| compound | space group | theory | result |
|---|---|---|---|
| LuScO2I2 | C2/m, no. 12 | r2SCAN+rVV10 | Sc–O nearest-neighbor distance 2.07 Å; Lu–O nearest-neighbor distance 2.20 Å; Sc–I nearest-neighbor distance 2.89 Å; Lu–I nearest-neighbor distance 3.00 Å |
| lithium rhodium zirconium oxide Li4RhZrO6 | C2, no. 5 | r2SCAN meta-GGA | Rh–O nearest-neighbor distance 2.00 Å; Li–O nearest-neighbor distance 2.02 Å; Zr–O nearest-neighbor distance 2.09 Å |
| La3Ni2Si3 | Cmcm | r2SCAN meta-GGA | Ni–Si nearest-neighbor distance 2.33 Å; La–Si nearest-neighbor distance 3.05 Å |
| barium neptunium fluoride BaNp2F8 | C2/m, no. 12 | r2SCAN meta-GGA | Np–F nearest-neighbor distance 2.37 Å; Ba–F nearest-neighbor distance 2.69 Å |
| Ca2Co2Si2C | C2/m, no. 12 | r2SCAN meta-GGA | Co–C nearest-neighbor distance 1.75 Å; Co–Si nearest-neighbor distance 2.29 Å; Ca–C nearest-neighbor distance 2.60 Å |
| calcium copper silicide CaCu3Si2 | C2/m, no. 12 | r2SCAN meta-GGA | Cu–Si nearest-neighbor distance 2.32 Å; Ca–Si nearest-neighbor distance 3.06 Å |
| La-Ga-Al compound La5Ga2Al | I4/mcm, no. 140 | r2SCAN meta-GGA | closest Ga–Ga contact distance 2.63 Å; La–Ga nearest-neighbor distance 3.26 Å; La–Al nearest-neighbor distance 3.35 Å |
| C10H20MnO12 | P-1, no. 2 | r2SCAN+U+rVV10 | H–O nearest-neighbor distance 0.97 Å; H–C nearest-neighbor distance 1.08 Å; C–O nearest-neighbor distance 1.26 Å; Mn–O nearest-neighbor distance 2.15 Å |
| CsZn2UCl8 | R-3 | r2SCAN+U | Zn–Cl nearest-neighbor distance 2.18 Å; U–Cl nearest-neighbor distance 2.78 Å; Cs–Cl nearest-neighbor distance 3.77 Å |
| ZnV3O(PO4)3 | P21/m, no. 11 | r2SCAN+U | P–O nearest-neighbor distance 1.51 Å; V–O nearest-neighbor distance 1.85 Å; Zn–O nearest-neighbor distance 2.06 Å |
| half-Heusler TaCoSn | F-43m | r2SCAN meta-GGA | Co–Sn nearest-neighbor distance 2.56 Å; Ta–Co nearest-neighbor distance 2.56 Å |
| cerium iridium germanide CeIr2Ge2 | P4/nmm, no. 129 | r2SCAN meta-GGA | Ir–Ge nearest-neighbor distance 2.43 Å; Ce–Ir nearest-neighbor distance 3.23 Å |
| K3U2TiS6 | C2/m | r2SCAN meta-GGA | Ti–S nearest-neighbor distance 2.64 Å; U–S nearest-neighbor distance 2.77 Å; K–S nearest-neighbor distance 3.14 Å |
| La-Pt-Ga compound La2Pt12Ga7 | P-6, no. 174 | r2SCAN meta-GGA | Pt–Ga nearest-neighbor distance 2.46 Å; La–Pt nearest-neighbor distance 3.18 Å |
| Ba2Cu3O4F2 | I4/mmm, no. 139 | r2SCAN+U | Cu–O nearest-neighbor distance 1.92 Å; Cu–F nearest-neighbor distance 2.67 Å; Ba–O nearest-neighbor distance 2.76 Å |
| La2Cu3Zn4Ga | P-4m2 | r2SCAN meta-GGA | Cu–Zn nearest-neighbor distance 2.45 Å; Zn–Ga nearest-neighbor distance 2.53 Å; La–Zn nearest-neighbor distance 3.25 Å |